DFT results

orthorhombic GaAsHI (Pmn2_1) by HSE06+D3 -> energy of formation -0.29 eV per atom
hexagonal MoBO3 (P6_3/m) by HSE06 -> calculated least direct gap 3.26 eV, calculated band gap with spin-orbit coupling 3.25 eV, density 4.42 g/cm³
rutile hafnium oxide by HSE06 -> net moment 0.00 μB per atom
tetragonal ScRh2In (P4/mmm) by r2SCAN -> net moment 0.00 μB per atom